First-principles data

Compound  Case  Theory  Remark  Shortest Co-Co bond distance [Å]  Longest Co–Co bond length [Å]  Substrate–adsorbate bond distance d(Co–Ti) [Å]
adsorbate-free Co (0001) facet  surface Co atom (bonded to 9 Co, and to Ti of the adsorbate; level with the adsorbate-free surface's top heavy atom; one of 2 alike) beside the adsorbed product of the step Ti(NMe2)4 → Ti(NMe2)3* + NMe2*, surface coverage 1.19 nm⁻²  r2SCAN+rVV10  the product may have lower forms  2.41  2.54  2.51